Within HSE06, Al1 Sb1 Te3 [P21/m] is found to have a calculated bandgap energy of 0.3 eV.
Within HSE06, a (10-10)-oriented surface of Cu3 Ni6 Sb1 Sn2 [P-3m1] (10.8 Å slab) (remark: doubtful: it includes the strain energy of another functional's geometry) is found to have a γ_surf of 1.6 J m⁻².